Computed values

[HSE06] Pd₆AuCr (P4/mmm) (remark: not the ground state): magnetic moment = 0.30 μ_B/atom